Computed values

SrCr2F6 (P-31m); PET-OMat-S (machine-learned potential); lowest optical phonon at the zone centre (negative if imaginary): -427.6 cm⁻¹
AlIn4N4Sb (R3m, #160); PET-MAD-S 1.6 (machine-learned potential) (remark: without LO-TO splitting); highest zone-center phonon frequency: 755 cm-1
Hf3Se2 (I4/mmm); vdW-DF2; lowest optical phonon at the zone centre (negative if imaginary): 63.89 cm⁻¹
ZnNb2C (P6_3/mmc, #194), under biaxial strain of +1% in the (10-10) plane; HSE06 hybrid DFT; calculated band gap: 0.00 eV
CdHg4Te5 (R3m); HSE06 hybrid DFT; volume: 35.3 Å³/atom
PbZnAg2Te4 (I-42m, #121), at 4 GPa; r2SCAN+SOC; calculated band gap: 0.00 eV
V2NbC (Cmcm, #63); DFT (PBEsol); phonon-limited resistivity at 300 K: 16.9 μΩ cm
GaAl2As3 (I-4m2), +1.2% biaxial strain in the (110) plane; DFT-LDA; volume: 22.6 Å³/atom
RbMgBi (P4/nmm); PET-OMat-S (machine-learned potential); elastic constant C44: 9.73 GPa; Poisson's ratio (Hill average): 0.229; longitudinal speed of sound in a polycrystal: 2.634 km/s; transverse speed of sound in a polycrystal: 1.561 km/s; elastic Debye temperature: 154.2 K
Ag4HfMg (Cmmm, #65), at 6 GPa; r2SCAN meta-GGA; lowest optical phonon at the zone centre (negative if imaginary): 30.21 cm⁻¹
Sn2LiNaCl6 (R3, #146); r2SCAN meta-GGA; bulk modulus: 10 GPa
TaSc6O12 (R-3, #148); DFT (PBEsol) (remark: doubtful: the average over energy may be far from the value at the Fermi level itself, and can even change the other way); density of states within about 0.4 eV of the Fermi level: 0.582 states/eV per atom